Simulation summary

VNb3C2N2 (P-6m2), (11-20) surface, 7.3 Å film
functional: PET-MAD-S 1.6 (machine-learned potential)
surface energy σ: 1.98 J/m²

Cr2Se2Te (R3m), two-dimensional (2D) nanosheet, 3 layers
functional: TPSS
remark: doubtful
electron work function: 5.38 eV

MoWS2Te2 (P-6m2), neutral vacancy on the W sublattice, 24-atom cell, from the pure elements
functional: MACE-MPA-0 (machine-learned potential)
remark: doubtful: it includes the strain energy of another functional's geometry
formation energy: 3.59 eV

W3Ge2Si4 (Fmm2)
functional: PBEsol
density of states within about 0.2 eV of the Fermi energy: 0.123 states/eV per atom

marcasite-type ruthenium diarsenide, (010) surface, 9.3 Å film
functional: PBEsol
remark: doubtful: the k-mesh, or the interpolation on it, may be too coarse
electron work function: 4.98 eV

SiGe3O8 (C2)
functional: PBE
ρ: 3.325 g cm⁻³
average nearest-neighbor distance: 1.709 Å
lattice constant a: 7.205 Å
b lattice parameter: 7.196 Å
c-axis lattice parameter: 7.203 Å
β (conventional cell): 90.10 °

YLuV2O8 (I-4)
functional: PBE
CBM effective mass: 2.55 m₀

Mg2CdO3 (P21/m)
functional: SevenNet-l3i5+D3(BJ) (machine-learned potential)
heat of formation: -2.20 eV per atom

Li2AgIn (F-43m), (110) surface, 11.5 Å film
functional: r2SCAN
density of states within about 0.2 eV of the Fermi energy: 0.387 states/eV per atom

WC-type molybdenum phosphide
functional: PBE
density of states within about 0.2 eV of the Fermi energy: 0.386 states/eV per atom
average v_F: 6.254 10⁵ m/s

AlYScN3 (Cc)
functional: PET-OMAD-S (machine-learned potential)
volume per atom: 13.5 Å³/atom

Nb2TiBa3O9 (P-3m1)
functional: SevenNet-l3i5 (machine-learned potential)
shear modulus (VRH average): 79.19 GPa
aggregate Young's modulus Y (VRH): 202.8 GPa
maximum zone-centre vibrational frequency of the computational cell: 565.6 1/cm
formation energy referenced to the Pm-3m phases of BaTiO3 and BaNbO3: -6.588 meV per atom
ν_H: 0.281
aggregate compressional wave velocity V_P: 6.441 km s⁻¹

cubic nickel diarsenide
functional: r2SCAN
density of states within about 0.4 eV of the Fermi energy: 0.265 states/eV per atom

MoSTe (P6_3mc), two-dimensional (2D) nanosheet, 1 layer
functional: LDA
remark: doubtful: it includes the strain energy of another functional's geometry
heat of formation: -0.59 eV per atom

Al2LiNaSi4O12 (C2)
functional: PBE
remark: doubtful: it includes the strain energy of another functional's geometry
heat of formation: -2.72 eV per atom

MgMnO3 (R-3), Ga substituting for Mg, 1 in 8
functional: PBEsol
net spin magnetization integrated over the cell: 0.958 μB
largest local spin magnetic moment μ_spin: 2.778 μB

diamond cubic silicon, (111) surface, 12.6 Å film, hydrogen-capped
functional: HSE06
calculated E_g^dir: 2.429 eV
experimental value: bulk Si (Fd-3m): smallest direct gap = 3.4 eV (300 K)

Tl2As2TiS6 (P-3), (10-10) surface, 17.2 Å film
functional: r2SCAN
remark: doubtful: it includes the strain energy of another functional's geometry
surface energy σ: 0.32 J/m²

Ge5STe4 (Cm)
functional: revPBE
remark: doubtful: it includes the strain energy of another functional's geometry
heat of formation: -0.09 eV per atom

LiC (Immm), (100) surface, 9.1 Å film
functional: optB88-vdW
remark: doubtful: it includes the strain energy of another functional's geometry
surface energy σ: 0.76 J/m²

ZrHfH4 (Imma), Nb on the Zr site (site 2 of 2), 1 in 4
functional: PBE
remark: doubtful: it includes the strain energy of another functional's geometry
energy of substitution: 1.26 eV

AgCu3Hf2Sc2 (I4mm)
functional: PBE
remark: doubtful: it includes the strain energy of another functional's geometry
formation energy referenced to the P4/mmm phases of ScHfCu2 and ScHfAg2: 13.61 meV per atom

TiWTe3Se, two-dimensional (2D) nanosheet
functional: PBEsol
heat of formation: -0.39 eV per atom

MnP-type palladium monosilicide, (001) surface, 12.3 Å film
functional: PBE
surface energy σ: 1.52 J/m²

In2CO (P3m1), (11-20) surface, 7.4 Å film
functional: PBE
CBM depth below vacuum: 4.87 eV

stannite Cu2MnSnS4 (I-42m), Cd substituting for Cu, 1 in 8
functional: PBEsol
lattice constant a: 5.467 Å
c-axis lattice parameter: 10.76 Å
mean dopant-site bond length (CN = 4): 2.502 Å
relative change in volume per atom: 2.658 %

Nb2Ti5N7 (C2/m), neutral vacancy on the N sublattice (site 1 of 4), 42-atom cell, from the pure elements
functional: PET-OMat-S (machine-learned potential)
formation energy: 2.10 eV

Sr2CN2Cl2 (C2/m), (010) surface, 10.6 Å film
functional: revPBE+D3(BJ)
CBM depth below vacuum: 1.35 eV

GaScMgO4 (R3m)
functional: r2SCAN
lattice constant a: 3.305 Å
c-axis lattice parameter: 25.05 Å

GeSi4 (Cm), neutral Si self-interstitial, 30-atom cell, Si-rich
functional: PBE
formation energy: 3.65 eV

Mo2S3Se (Pm), two-dimensional (2D) nanosheet, 2 layers
functional: SevenNet-l3i5+D3(BJ) (machine-learned potential)
cleavage energy: 0.54 J/m²

BiSbTe2Se (R3m)
functional: LDA
volume per atom: 29.5 Å³/atom